amorphous In-Ga-O with In:Ga = 1:5, O atom (bonded to 3 Ga; 3.14 Å from the defect) at an O vacancy (charge +2; the missing O was bonded to 1 In and 2 Ga; nearest metals Ga at 2.5 Å, In at 2.7 Å, In at 3.4 Å, Ga at 3.6 Å and Ga at 3.7 Å) by r2SCAN (remark: not checked against measurements; a learned potential made the glass; includes a lasting rearrangement of the glass; without the cell's charged background, about 0.2 eV higher per unit of positive charge; with the core hole its sign may differ) → initial-state O 1s binding-energy shift (relative to its element's mean in the defect-free film) 0.58 eV, initial-state O 1s binding-energy shift (relative to the same atom without the defect) -0.18 eV
β-Ga2O3, oxygen vacancy defect neighboring a substitutional carbon impurity at the oxygen site, O sites with 3 Ga ligands, mean bond length 1.91 Å, and 4 Ga ligands, mean bond length 2.01 Å, net spin moment 1 μB when the charge is -1 and 0 μB when it is -2, metastable geometry at charge -2 by r2SCAN (remark: one charge is never the lowest (negative U); such values missed their lab check) → relaxation energy (charge -1, from the geometry of charge -2) 0.96 eV, Huang Rhys factor (charge -1, from the geometry of charge -2) 30, effective phonon energy (charge -1, along the -1/-2 configuration coordinate) 26 meV, relaxation energy (charge -2, from the geometry of charge -1) 0.87 eV, Huang Rhys factor (charge -2, from the geometry of charge -1) 26, effective phonon energy (charge -2, along the -1/-2 configuration coordinate) 26 meV
amorphous Ga-Zn oxide (Ga:Zn = 2:1), O atom (bonded to 2 Ga and 1 Zn; to 3 Ga and 1 Zn without the defect; 2.04 Å from the defect) at an O vacancy (charge +2; the missing O was bonded to 2 Ga and 1 Zn; nearest metals Zn at 1.7 Å, Ga at 2.2 Å, Ga at 2.6 Å, Ga at 3.1 Å and Zn at 3.1 Å) by r2SCAN (remark: not checked against measurements; a learned potential made the glass; includes a lasting rearrangement of the glass; without the cell's charged background, about 0.2 eV higher per unit of positive charge; with the core hole its sign may differ) → initial-state O 1s binding-energy shift (relative to its element's mean in the defect-free film) 0.30 eV, initial-state O 1s binding-energy shift (relative to the same atom without the defect) 0.38 eV
P42/nmc-phase Hf0.75Zr0.25O2 whose cation sites are 6.25% La and whose O sites are 1.56% vacant, the vacancies compensating the dopant, fully relaxed, single Hf23Zr7La2O63 SQS by r²SCAN+rVV10 (remark: the tetragonal cell is distorted, and is tetragonal only on average) → effective coordination number of La 7.1, mean bond length of La 2.420 Å, effective coordination number of Hf 6.5, mean bond length of Hf 2.130 Å, effective coordination number of Zr 6.7, mean bond length of Zr 2.149 Å